At the DFT-r2SCAN level, VIr₃ (space group Pm-3m) (lattice fixed to that of TiIr₃) shows a density of states within about 0.2 eV of the Fermi energy of 0.501 states/eV per atom, a mean magnitude of the group velocity on the Fermi surface of 5.036 10⁵ m/s, an intraband plasma frequency ωp (isotropic average) of 5.413 eV and a direction-averaged resistivity scaling figure of merit (ρ0λ) of 11.10 10⁻¹⁶ Ω m². According to SCAN+rVV10, In₄BSb₅ (space group R3m) has a density of states within about 0.2 eV of the Fermi energy of 0.084 states/eV per atom. At the SCAN+rVV10 level, V₂SiMoC₄ (space group P3m1) shows a density of states within about 0.2 eV of the Fermi energy of 0.461 states/eV per atom. At the AM05 level, ordered ZnI₀.₅Br₁.₅ (space group P-4m2) shows a density of states within about 0.2 eV of the Fermi energy of 0.193 states/eV per atom.